Mg14Si5O24 (Pbam) was studied in HISS, where its calculated min. direct gap equals 7.941 eV. Within HSE06+D3, C3H3N7S3 (#2) is found to have a calculated min. direct gap of 1.902 eV. InGa2Al2P5 (I-4m2) was studied in r2SCAN+rVV10, where its calculated min. direct gap equals 1.611 eV. Within HSE, SrCaMg4Al4N8 (#1) (+0.75% biaxial strain parallel to (001)) is found to have a calculated min. direct gap of 3.645 eV, a ΔE vs. the undeformed cell of 1.114 meV/atom and an average in-plane normal stress (+ tensile, − compressive) of 2.064 GPa. C4H10N4O2 (#14) (+1.8% shear deformation between [010] and [001]) was studied in HSE06+D3, where its calculated min. direct gap equals 5.890 eV, its ΔE vs. the undeformed cell equals 0.044 meV/atom and its tangential stress equals 0.185 GPa. Within r2SCANh, K2SnSeTe (P21/m) is found to have a calculated min. direct gap of 1.684 eV. Within HSE, rhombohedral BiAlO3 (-1% biaxial strain parallel to (10-10)) is found to have a calculated min. direct gap of 4.089 eV, a ΔE vs. the undeformed cell of 2.036 meV/atom and an average in-plane normal stress (+ tensile, − compressive) of -2.529 GPa. CsKH2Br4 (#97) was studied in TPSSh, where its calculated min. direct gap equals 5.463 eV. Within GLLB-SC, Pb3P2Se6 (#147) (uniaxial [1-100] strain of -1%) is found to have a calculated min. direct gap of 2.048 eV. YGaH6 (Fm-3m) was studied in revPBE0, where its calculated min. direct gap equals 4.894 eV. Bi2PS2 (C2/m) was studied in HSE, where its calculated min. direct gap equals 0.643 eV and its median optical excitation energy equals 3.643 eV. Within GGA-PBEsol, CuBGeS4 (I-4) is found to have a calculated min. direct gap of 1.629 eV.